Simulation summary

crystal  symmetry  system  theory  remark  substitution energy [eV]
lanthanum copper oxide  Cmce, No. 64  Ba at the La position, 1 in 8  PET-OMat-S (machine-learned potential)  -  2.68
TaP  I41md  B substituting for P, 1 in 18  rMS-RPBEl  doubtful: it includes the strain energy of another functional's geometry  2.09
Hf3Ta4NbC8  P2/m  Sc substituting for Ta (site 1 of 3), 1 in 8  r²SCAN+SOC  doubtful: it includes the strain energy of another functional's geometry  -0.56
zinc-blende GaAs  F-43m  Cl substituting for As, 1 in 27  PET-OMat-S (machine-learned potential)  -  0.24